Simulation summary

Within PBEsol+DMFT, MoSeTe in P-3m1 is found to have a calculated band gap of 0.00 eV.
Within r2SCAN, Cs2Li4Br5Cl in I-42m (under +2.4% shear between [100] and [001]) is found to have a static dielectric constant of 5.7.
Within EAM (force field), WAl5 in R32 (remark: doubtful: it relaxed to a cell whose proportions differ from the given one's by over 8%) is found to have a lowest optical phonon at the zone centre (negative if imaginary) of 72.77 cm⁻¹.
SrLi2O2 in I41/amd was studied in rigid-ion Morse (force field), where its shear modulus (Hill average) equals 27.32 GPa, its Young's modulus (Hill average) equals 71.27 GPa, its elastic constant C11 equals 102.0 GPa, its elastic constant C12 equals 13.18 GPa, its elastic constant C13 equals 43.31 GPa and its elastic constant C33 equals 182.2 GPa.